First-principles data

CaLaNi8B2 (space group P6/mmm) was studied in r²SCAN, where its ε2^inter(3 eV) equals 11 and its ε2^inter(5 eV) equals 7.6.
MgNiRuIn (space group F-43m, No. 216) was studied in r²SCAN, where its ε2^inter(0.5 eV) equals 23, its ε2^inter(0.75 eV) equals 26, its ε2^inter(1 eV) equals 30, its ε2^inter(1.25 eV) equals 25, its ε2^inter(1.5 eV) equals 19 and its ε2^inter(2 eV) equals 15.
Within r²SCAN, BaPt2Ge2 (space group C2/c, No. 15) is found to have an ε2^inter(3 eV) of 9.1 and an ε2^inter(5 eV) of 6.4.
Within r²SCAN, La2MgCu2 (space group P4/mbm, No. 127) is found to have an ε2^inter(3 eV) of 9.1 and an ε2^inter(5 eV) of 5.6.
PdRhSe3 (space group R-3) was studied in r²SCAN, where its ε2^inter(0.5 eV) equals 50, its ε2^inter(0.75 eV) equals 44, its ε2^inter(1 eV) equals 34, its ε2^inter(1.25 eV) equals 26, its ε2^inter(1.5 eV) equals 23 and its ε2^inter(2 eV) equals 20.
Mg2Pd2Al (space group Immm, No. 71) was studied in r²SCAN, where its ε2^inter(3 eV) equals 10 and its ε2^inter(5 eV) equals 4.5.
Within r²SCAN, Y2MgIn (space group Fm-3m, No. 225) is found to have an ε2^inter(0.5 eV) of 0.21, an ε2^inter(0.75 eV) of 28, an ε2^inter(1 eV) of 24, an ε2^inter(1.25 eV) of 36, an ε2^inter(1.5 eV) of 28 and an ε2^inter(2 eV) of 24.
Within r²SCAN, Lu3As2Se (space group P-3m1) is found to have an ε2^inter(3 eV) of 7.9 and an ε2^inter(5 eV) of 9.9.
YTaRu2 (space group Fm-3m, No. 225) was studied in r²SCAN, where its ε2^inter(0.5 eV) equals 98, its ε2^inter(0.75 eV) equals 59, its ε2^inter(1 eV) equals 38, its ε2^inter(1.25 eV) equals 35, its ε2^inter(1.5 eV) equals 39 and its ε2^inter(2 eV) equals 19.
Within r²SCAN, Zr3C2 (space group C2/m, No. 12) is found to have an ε2^inter(0.5 eV) of 19, an ε2^inter(0.75 eV) of 20, an ε2^inter(1 eV) of 22, an ε2^inter(1.25 eV) of 20, an ε2^inter(1.5 eV) of 17 and an ε2^inter(2 eV) of 14.
Within r²SCAN, Ca3Ir3Ge8 (space group C2/m, No. 12) is found to have an ε2^inter(0.5 eV) of 77, an ε2^inter(0.75 eV) of 56, an ε2^inter(1 eV) of 45, an ε2^inter(1.25 eV) of 37, an ε2^inter(1.5 eV) of 28 and an ε2^inter(2 eV) of 20.
ScPdSi2 (space group Cmcm, No. 63) was studied in r²SCAN, where its ε2^inter(0.5 eV) equals 30, its ε2^inter(0.75 eV) equals 23, its ε2^inter(1 eV) equals 24, its ε2^inter(1.25 eV) equals 26, its ε2^inter(1.5 eV) equals 21 and its ε2^inter(2 eV) equals 16.
Within r²SCAN, Hf3Zr3AlBi2 (space group P-62m) is found to have an ε2^inter(3 eV) of 15 and an ε2^inter(5 eV) of 9.0.
Within r²SCAN, Sc4FePt3 (space group P4/mmm, No. 123) is found to have an ε2^inter(3 eV) of 5.8 and an ε2^inter(5 eV) of 15.
Within r²SCAN, Ca3Zn11 (space group Immm) is found to have an ε2^inter(0.5 eV) of 106, an ε2^inter(0.75 eV) of 76, an ε2^inter(1 eV) of 48, an ε2^inter(1.25 eV) of 37, an ε2^inter(1.5 eV) of 30 and an ε2^inter(2 eV) of 17.
NaTlN (space group C2/m, No. 12) was studied in r²SCAN, where its ε2^inter(3 eV) equals 4.4 and its ε2^inter(5 eV) equals 1.5.